ordered Rb0.5K0.5NaSe (space group P4mm)
functional: r2SCAN+D4
mean electronic dielectric constant ε_∞: 3.544
directionally averaged long-wavelength refractive index: 1.883
extraordinary minus ordinary refractive index: -0.003

Mg2CdTeSe2 (space group Cc)
functional: r2SCAN meta-GGA
mean electronic dielectric constant ε_∞: 5.152
directionally averaged long-wavelength refractive index: 2.270

MgBeSe2 (space group I-42d)
functional: DFT (PBEsol)
mean electronic dielectric constant ε_∞: 5.526
directionally averaged long-wavelength refractive index: 2.351
extraordinary minus ordinary refractive index: -0.010

MgGeSnS3 (space group P3m1)
functional: EV93
remark: doubtful
mean electronic dielectric constant ε_∞: 12.66
directionally averaged long-wavelength refractive index: 3.559

wolframite-type ScNbO4 (space group P2/c), +2% strain applied along the [001] axis
functional: AK13
mean electronic dielectric constant ε_∞: 5.050
directionally averaged long-wavelength refractive index: 2.247

SiC3O8 (space group C2)
functional: r2SCAN meta-GGA
mean electronic dielectric constant ε_∞: 2.599
directionally averaged long-wavelength refractive index: 1.612

K2ZnSiS4 (space group I-4)
functional: r2SCAN+D3(BJ)-ATM
mean electronic dielectric constant ε_∞: 4.075
directionally averaged long-wavelength refractive index: 2.019
extraordinary minus ordinary refractive index: -0.075

LiBa2AgP2 (space group P-6m2)
functional: DFT (PBEsol)
remark: doubtful
mean electronic dielectric constant ε_∞: 11.27
directionally averaged long-wavelength refractive index: 3.357